DFT results

* antipolar orthorhombic (Pbca) HfO2 with Al on 6.25% of the cation sites and compensating vacancies on 1.56% of the O sites, stress-free, one quasi-random Hf30Al2O63 cell: r²SCAN+rVV10 average effective coordination number of Al 5.7, mean bond length of aluminum atoms 1.966 Å, average effective coordination number of Hf 6.7, mean bond length of hafnium atoms 2.126 Å, average effective coordination number of O 3.4, mean bond length of oxygen atoms 2.113 Å
* bis(1-dimethylamino-2-methyl-2-propoxo)tin adsorbed on α-cristobalite SiO2(101) with 4.9 single silanols per nm², associative (non-dissociative) adsorption at 0.61 nm⁻²: rev-vdW-DF2//r²SCAN+rVV10 (remark: the same calculation in r2SCAN+rVV10 missed its lab check; partly dissociated, with a bond stretched by over 18%) ΔE_ads (negative means binding) -1.35 eV
* am-InGaZnO4, O atom (bonded to 2 In and 1 Zn; 3.13 Å from the defect) at an O vacancy holding one H (charge -1; as H on metal; the missing O was bonded to 1 Ga and 3 Zn; nearest metals Zn at 1.8 Å, Zn at 1.9 Å, Zn at 2.0 Å, Ga at 3.0 Å and In at 3.3 Å): r²SCAN (remark: such values missed their lab check; a learned potential made the glass; it may ionize in a larger cell; metals trap two of the electrons, and in HSE06 such forms are almost never as stable as charge +1) C_Q (e²qQ/h) of ¹⁷O 4.34 MHz, electric field gradient asymmetry parameter 0.41
* Σ25 (430)[001] symmetric tilt grain boundary in bcc Nb: r²SCAN + Landauer transport (remark: this method missed its lab check) ASR (area-specific resistance) 0.473 fΩ m², mean reflection coefficient for electrons 47.1 %, areal Landauer conductance 0.9955 ×10¹⁵ S/m²
* reaction Mo(CH2CHCH2)4(g) + 2 chd(g) → Mo(s) + 2 C6H6(g) + 4 CH3CHCH2(g), chd: 1,3-cyclohexadiene: rev-vdW-DF2 (remark: this method missed its lab check, putting depositions too far uphill) reaction energy from total electronic energies -2.48 eV, reaction free energy at 200 °C with each gas at 1 bar -5.41 eV, reaction free energy at 300 °C with each gas at 1 bar -5.99 eV, reaction free energy at 400 °C with each gas at 1 bar -6.55 eV
* gas-phase reaction Al(CH3CH(CH2)CH3)I2 → AlHI2 + CH3C(CH2)CH3: CCSD(T)//PBE0-D3(BJ) (remark: the same calculation in ωB97M-V missed its lab check on main-group barriers) single-step activation enthalpy at 298 K 114.3 kJ/mol
* gaseous Ni(C2H4)(CO)3, name: tricarbonyl(ethylene)nickel: binary-encounter-Bethe (BEB) theory on Hartree-Fock orbitals with an ωB97M-V threshold (remark: not checked against measurements; its ionization threshold is unsure; Hartree-Fock's electronic state may differ from DFT's) total electron impact ionisation cross-section at 8 eV 0.0200 Å², total electron impact ionisation cross-section at 10 eV 0.187 Å², total electron impact ionisation cross-section at 12 eV 0.505 Å², total electron impact ionisation cross-section at 15 eV 1.20 Å², total electron impact ionisation cross-section at 20 eV 3.22 Å², total electron impact ionisation cross-section at 30 eV 7.86 Å²
* hexagonal Ti2AlC (P63/mmc), V_C–H complex, H adjacent to 6 Ti, relative to the defect-free crystal and gas-phase H2, pure C as reservoir for the removed C: PBEsol on rescaled r²SCAN geometries (remark: not checked against measurements) energy of solution ΔE_sol (ZPE not included) 2.29 eV, impurity solution energy after r2SCAN zero-point correction 2.31 eV
* tetragonal (P42/nmc) ZrO2 with La on 12.5% of the cation sites and compensating vacancies on 3.12% of the O sites, with the dopants clustered on neighbouring sites, no applied stress or strain, modeled with a Zr28La4O62 cell: r²SCAN+rVV10 (remark: not checked against measurements; the tetragonal cell is distorted, and is tetragonal only on average) calculated band gap (counting any defect levels) 4.21 eV
* amorphous Al2O3 with 7.2×10¹⁴ OH/cm², reaction O-H* + HfCp(OMe)3 → O-Hf(C5H5)(OMe)2* + MeOH (HfCp(OMe)3 = (cyclopentadienyl)trimethoxohafnium), 10 Pa gas pressure, 1.11 nm² cell: transition-state theory on rev-vdW-DF2//r²SCAN+rVV10 (remark: this method missed its lab check on sticking probabilities; a lower path may exist; one patch of a glass that a learned potential made; the slab has a lower form) Arrhenius activation energy for reaction from the adsorbed state (250 °C) 0.08 eV, log10 of the first-order rate constant for reaction of the adsorbed species, in s⁻¹, at 250 °C 10.9, lg(k_rev/s⁻¹), T = 250 °C 11.8, log10 of the reaction probability per impingement at T = 250 °C 0.0
* second transition state in the aqueous cleavage of the Si-N bond of Si(OH)3-NHSiH3 (a cluster model of silicon nitride) by HF with acetic acid, 3 further explicit waters, etchant at 1 mol/L, its parts already together, associative path; at this point: Si-N breaks: ωB97M-V/SMD//B3LYP-D4 Si–N(leaving group) Wiberg bond index 0.20, IAO charge on the central Si atom 1.94 e, leaving N atom charge (IAO) -0.98 e
* NbH2 surface species on a NbSi2(10-12) slab with silicon termination: RPBE//rev-vdW-DF2 (remark: the same calculation in rev-vdW-DF2 missed its lab check; the surface itself rearranges) E_f relative to Nb(s) and H2(g) -0.32 eV